When Co₂PtCu [P4mm] (on the lattice of Co2NiCu) is calculated with DFT-LDA, the net spin moment is 0.73 μB/atom. We ran r2SCAN meta-GGA on CsKUBr₆ [F-43m] and found that its net spin moment is 0.22 μB/atom. We ran DFT (PBEsol) on FeNi₂Au [R-3m] (+1.5% biaxial strain in the (0001) plane, other dimensions held) and found that its net spin moment is 1.00 μB/atom. We ran MS1 on Ru₂Ir₉Co [P4/mmm] (+1.2% biaxial strain in the (001) plane) (remark: doubtful) and found that its net spin moment is 0.14 μB/atom. We ran DFT-LDA on Ni7Pd9 [I4/mmm] (remark: doubtful: a reported test of magnetic order or of stability may not show what is said of it) and found that its net spin moment is 0.51 μB/atom. We ran DFT-LDA on Mn₃As [Pm-3n] and found that its net spin moment is 0.74 μB/atom. We ran DFT (PBEsol) on orthorhombic MnCoGe (+1.12% shear strain between [100] and [001]) and found that its net spin moment is 1.21 μB/atom. Experimentally, unstrained MnCoGe (TiNiSi type, Pnma) has a saturation moment per atom of 1.38 μB (approximate). When BaRuGeO₆ [P312] is calculated with DFT-LDA, the net spin moment is 0.13 μB/atom.